{"formula": "bare α-Al2O3(0001)", "case": "surface Al atom (bonded to 3 O, and to O of the adsorbate; 0.4 Å above the adsorbate-free surface's top heavy atom) beside reacted hexafluoroacetylacetone (enol) (split into C5HF6O2 (on Al) and H (on O)), coverage 0.73 per nm²", "xc": "r2SCAN ΔSCF on r2SCAN+rVV10 geometries", "remark": "its lab check passed, but had no case like this; its calibration, in a metal, may not carry over; other products may be lower", "core-level Al 2p3/2 binding energy (from the vacuum level of the adsorbate-free surface, calibrated to one measured line) [eV]": 79.45}
{"formula": "RuAl(110) (clean surface)", "case": "surface Al atom (bonded to 6 Ru and 4 Al, and to Al of the adsorbate; 0.1 Å below the adsorbate-free surface's top heavy atom) beside intact adsorbed AlEt3, surface coverage 1.00 nm⁻²", "xc": "RPBE ΔSCF on r2SCAN+rVV10 geometries", "remark": "its lab check passed, but had no case like this; its calibration, in a metal, may not carry over", "core-level Al 2p3/2 binding energy (from the Fermi level, calibrated to one measured line) [eV]": 71.83}